Computed values

* gas-phase dissociative ionization e⁻ + Ru(cod) → Ru + cod⁺ + 2 e⁻, cod: 1,5-cyclooctadiene: ωB97M-V//ωB97X-D3(BJ) (remark: not checked against measurements; an atom's spin-orbit lowering may be too small) thermochemical threshold at 0 K 11.43 eV
* (2×1)-reconstructed Si<sub>0.5</sub>Ge<sub>0.5</sub>(100) surface with one H bonded to each dimer atom and 1.6 HCl per nm² added afterward, recoil ejection of GeH2 from the surface, kick along the outward normal to the group GeH2 as a whole, which has 1 Ge-Ge and 1 Ge-Si bonds to the surface and whose Ge lies 1.82 Å below the highest atom, 1.22 nm² cell at 0 K: r²SCAN+rVV10 on r²SCAN geometries (remark: not checked against measurements) frozen-fragment dissociation energy for loss of neutral GeH<sub>2</sub> 4.58 eV
* amorphous SiO<sub>2</sub> with 4.1 OH/nm², tetrakis(ethylmethylamido)hafnium adsorbed on a full inhibitor layer of trimethoxy(propyl)silane (bound by Si(nPr)(OMe)3 + H* → SiC5H13O2* + CH4O; 2.8 per nm²), less one molecule per cell,, simulation cell cross-section 1.45 nm²: transition-state theory on ωB97M-V//r²SCAN+rVV10 (remark: not checked against measurements; crowded by its periodic images; one patch of a glass that a learned potential made; the slab has a lower form; with estimated vibrations) Arrhenius activation energy for molecular desorption (250 °C) 1.24 eV, lg(k<sub>des</sub>/s⁻¹), molecular desorption, T = 150 °C 5.7, lg(k<sub>des</sub>/s⁻¹), molecular desorption, T = 250 °C 8.5, lg(k<sub>des</sub>/s⁻¹), molecular desorption, T = 350 °C 10.4
* 180° polarization domain wall on (21-30) in wurtzite-structure ZnO, at -3% biaxial strain transverse to the polar axis, IDB* domain wall, kink-to-kink distance 2½ cells, step carried by the kinks already present: HSE06 on r²SCAN+rVV10 geometries (remark: not checked against measurements) domain wall formation energy per unit area 192.1 mJ/m², domain-wall migration barrier per unit area 124.2 mJ/m²
* one Mn atom on free-standing graphene with a single C vacancy, at the transition state for passing through: r²SCAN+rVV10 magnitude of z relative to the sheet midplane 0.02 Å, net atomic charge of Mn from Bader analysis 1.13 e, Hirshfeld-partitioned spin magnetization on Mn 2.85 μ_B, spin moment of the whole cell (N↑ − N↓) 3 μ_B, shortest manganese–carbon distance 1.73 Å, ΔE<sub>def</sub>(sheet) 1.91 eV
* clean Ir(111), N atom (bonded to 3 C, and to Ir of the surface) of intact adsorbed NMe3, adsorbate coverage of 0.98 per nm²: r²SCAN ΔSCF on r²SCAN+rVV10 geometries (remark: not checked against measurements) core-level N 1s binding-energy shift (relative to N bonded to 3 C in gaseous NMe3, after adding the adsorbate-free surface's work function) 0.82 eV, initial-state part of the N 1s shift (relative to N bonded to 3 C in gaseous NMe3, after adding the adsorbate-free surface's work function) 3.77 eV, final-state (screening) part of the N 1s shift (relative to N bonded to 3 C in gaseous NMe3, after adding the adsorbate-free surface's work function) -2.95 eV
* the reaction Mo((CH3)3CN)2(N(CH3)2)2(g) + 6 H2O2(g) → Mo(s) + 12 CO(g) + 21 H2(g) + 2 N2(g): RPBE//rev-vdW-DF2 (remark: this method missed its lab check, putting depositions too far uphill) reaction energy without zero-point or thermal corrections 1.90 eV, ΔG<sub>rxn</sub> (200 °C, each gas at 1 bar) -20.87 eV, ΔG<sub>rxn</sub> (300 °C, each gas at 1 bar) -24.58 eV, ΔG<sub>rxn</sub> (400 °C, each gas at 1 bar) -28.32 eV
* gas-phase ligand exchange SiHCl3 + Al(N(CH3)2)3 → SiHCl2N(CH3)2 + Al(N(CH3)2)2Cl: ωB97X-D3(BJ) reaction entropy ΔS<sub>r</sub> (298 K, 1 bar) 30.9 J/(mol K), ΔZPE of reaction 2.3 kJ mol⁻¹
* NiSi(111) (Ni/Si-terminated) with an acac adlayer, 1.16 nm² cell, acac: acetylacetonate: r²SCAN+rVV10//rev-vdW-DF2 (remark: not checked against measurements) adsorbate formation energy, averaged over all adsorbates at 1.7/nm², with respect to CH<sub>4</sub>(g), H<sub>2</sub>O(g) and H<sub>2</sub>(g) 3.69 eV, adsorbate formation energy, averaged over all adsorbates at 2.6/nm², with respect to CH<sub>4</sub>(g), H<sub>2</sub>O(g) and H<sub>2</sub>(g) 3.66 eV, adsorbate formation energy, averaged over all adsorbates at 4.3/nm², with respect to CH<sub>4</sub>(g), H<sub>2</sub>O(g) and H<sub>2</sub>(g) 4.86 eV
* gaseous Ni(CO)(PF3), name: carbonyl(trifluorophosphine)nickel: ωB97X-D3(BJ) zero-point vibrational energy (ZPVE) 0.494 eV, lowest vibrational frequency in the harmonic approximation 15 cm⁻¹, largest harmonic wavenumber 2161 cm⁻¹
* regular Ga-O bond near the interface of Al2O3 on GaN(0001), 0.1 Å into the amorphous Al2O3 from interface 1, the Ga face, (0001), of GaN against Al2O3, total charge 0, reaction: Ga-O + H2 → Ga-H + H-O: r²SCAN+rVV10 + transition-state theory with a kT/h prefactor (remark: one path at one site in one model; not checked against measurements) log10(k<sub>f</sub>/s⁻¹) with zero-point energy correction at 125 °C 2.3, log10(k<sub>f</sub>/s⁻¹) with zero-point energy correction at 400 °C 6.9
* N(CH<sub>3</sub>)<sub>2</sub>* + O* -> CH<sub>3</sub>NCH<sub>2</sub>* + OH* on Cu (111): r²SCAN+rVV10//rev-vdW-DF2 (remark: the same calculation in rev-vdW-DF2 missed its lab check) E<sub>a</sub> relative to separately adsorbed reactants 0.97 eV
* dipolar dissociation (DD) channel e⁻ + SnH<sub>2</sub>I<sub>2</sub> → H⁻ + [SnHI<sub>2</sub>]⁺ + e⁻ (gas phase): ωB97M-V//ωB97X-D3(BJ) (remark: not checked against measurements) thermochemical threshold at 0 K 9.77 eV
* amorphous In-Ga-Zn oxide (In:Ga:Zn = 2:1:2), O atom (of a hydroxyl; neighbours Ga at 1.96 Å (which has 5 O), In at 2.25 Å (6 O), In at 2.43 Å (5 O); H at 0.991 Å; 0.99 Å from the defect) at interstitial H (charge -1; as a hydroxyl; nearest metals Ga at 2.3 Å, In at 2.4 Å, In at 2.6 Å, Zn at 2.7 Å and In at 2.9 Å): LAK ΔSCF on r²SCAN geometries (remark: a learned potential made the glass; metals trap two of the electrons, and in HSE06 such forms are almost never as stable as charge +1; without the cell's charged background, about 0.2 eV higher per unit of positive charge) O 1s BE shift vs. mean O BE of the defect-free film 1.33 eV
* B3 aluminum monophosphide, Mo atom occupying an Al lattice site (Mo<sub>Al</sub>): DD-RSH-CAM photoluminescence linewidth at room temperature for recombination of a valence-band hole with the defect in charge state 0 0.32 eV
* wurtzite gallium mononitride, complex of H in an interstitial position and a Fe atom occupying a Ga lattice site (H<sub>i</sub>–Fe<sub>Ga</sub>), charge +1, spin 5/2, about C3v symmetry, nucleus: N with 1 Fe at 1.91 Å and 3 Ga at 1.95 to 1.99 Å, 1.91 Å from the atom with the most spin, mean of 3 alike: r²SCAN on HSE06 geometries ¹⁴N NQCC -0.87 MHz, atomic spin population (Voronoi partitioning) 0.221 electrons
* wurtzite GaN with Zn on 12.5% of the cation sites and Hf on 12.5% of the cation sites, stress-free, one quasi-random Ga36Zn6Hf6N48 cell: LDA (remark: not checked against measurements) static dielectric tensor component ε<sub>11</sub> = ε<sub>22</sub> at constant strain (3 ∥ c) 10.72, static dielectric constant parallel to c at constant strain, ε<sub>∥</sub>^S 13.48
* gas-phase dissociative ionization e⁻ + WOF4(OMe2) → WF4(OMe2) + O⁺ + 2 e⁻: PBE0-D3(BJ)//ωB97X-D3(BJ) (remark: not checked against measurements) thermochemical threshold at 0 K 21.10 eV
* CHCCHCC* → CHCC* + CHC* on Al/Co-terminated CoAl(110): RPBE//rev-vdW-DF2 activation energy from the adsorbed reactant 1.71 eV
* amorphous multicomponent oxide with In, Ga and Zn cations in a mole ratio of 1:1:2, 12 O atoms (those within 4 Å of the defect) at an O vacancy (charge 0; the missing O was bonded to 3 In and 1 Zn; nearest metals In at 1.8 Å, Zn at 1.8 Å, In at 2.2 Å, In at 2.9 Å and Zn at 3.7 Å): r2SCAN (remark: not checked against measurements; a learned potential made the glass) mean O 1s ΔBE (initial state, same atoms, defective minus defect-free) -0.02 eV
* free-standing porous h-BN monolayer (one six-atom ring missing, 6 edge atoms capped with one H each) interacting with a single NO molecule: transition-state theory on HSE06-D3(BJ) on r²SCAN+rVV10 geometries (remark: not checked against measurements; the molecule can also react with the sheet; rough, by a factor of ten or more; no tunnelling) log10 k (through-sheet barrier-crossing rate k in s⁻¹ per opening, from gas at 1 bar, 25 °C) -18.0, log10 k (through-sheet barrier-crossing rate k in s⁻¹ per opening, from gas at 1 bar, 400 °C) -4.9
* the aqueous cleavage of the Si-O bond of Si(OH)2F-OSiH3 (a cluster model of SiO2) by HF with H3O⁺, 3 further explicit waters, etchant at 1 mol/L, its parts already together, associative path: DLPNO-CCSD(T)/CBS//B3LYP-D4 plus ωB97M-V/SMD solvation (remark: this method missed its lab check) activation free energy at 25 °C (largest rise from the reactants or any earlier minimum) 60.2 kJ mol⁻¹, log10(k<sub>Eyring</sub>/s⁻¹) per bond at 25 °C with 1 mol/L pre-associated etchant 2.2
* two-atom system of uncharged Cr and Ta in free space, lowest state found, head-on (180° c.m. scattering), c.m. energies: scalar-relativistic MP2 (remark: not checked against measurements; lacks spin-orbit coupling, which matters here) closest-approach distance at 100 eV 1.022 Å
* low-density a-InGaZnO<sub>4</sub> (ρ = 5.24 g/cm³), Zn atom (bonded to 4 O at 1.91 to 2.04 Å), pristine, quenched model 5: r2SCAN (remark: such values missed their lab check; a learned potential made the glass) ⁶⁷Zn quadrupolar coupling constant C_Q 25.0 MHz, EFG asymmetry parameter η 0.49